First-principles data

bare ruthenium(0001) versus amorphous HfO₂, OH coverage 6.7 nm⁻², initial uptake of HfI4 after the inhibitor butanal (100 Pa; a full layer wherever it stays), precursor pressure of 10 Pa | transition-state theory on optB88-vdW//r2SCAN+rVV10 (no better than guessing on published processes) (remark: r2SCAN+rVV10 missed its lab check on sticking probabilities; first steps on ideal surfaces, not a film's selectivity; one patch of a glass that a learned potential made; this approach missed its lab check on selectivity; uptake on HfO2 is rough; uptake on Ru(0001) is rough) | log10 uptake rate on Ru(0001) minus log10 uptake rate on HfO₂ at 150 °C -1.0 | log10 uptake rate on Ru(0001) minus log10 uptake rate on HfO₂ at 250 °C -1.9 | log10 uptake rate on Ru(0001) minus log10 uptake rate on HfO₂ at 350 °C -2.5